{"formula": "amorphous InGaZnO4 with a low mass density of 4.75 g cm⁻³", "case": "Ga atom (bonded to 5 O; 3.29 Å from the defect) at an O vacancy (charge 0; the missing O was bonded to 2 In and 1 Zn; nearest metals In at 1.8 Å, Zn at 2.2 Å, In at 2.5 Å, Ga at 3.3 Å and In at 3.6 Å)", "xc": "r²SCAN", "remark": "such values missed their lab check; a learned potential made the glass; includes a lasting rearrangement of the glass", "C_Q(⁷¹Ga) [MHz]": 12.2, "EFG asymmetry parameter η": 0.83}
{"formula": "methyl-functionalized amorphous SiO2 (model of SiOCH) with 2.8 Si-CH3/nm² and 1.4 OH/nm²", "case": "reaction O-H* + Ru(dmpd)2 → O-Ru(dmpd)* + Hdmpd (Ru(dmpd)2 = bis(2,4-dimethylpentadienyl)ruthenium), in-plane cell area 1.45 nm², pressure of the gas 10 Pa", "xc": "transition-state theory on optB88-vdW//r2SCAN+rVV10", "remark": "not checked against measurements; one patch of a glass that a learned potential made; the slab may have a lower form", "Arrhenius activation energy for product desorption into the gas phase at 250 °C [eV]": 1.51, "log10(k_des/s⁻¹) of the gaseous product at 250 °C": 5.3}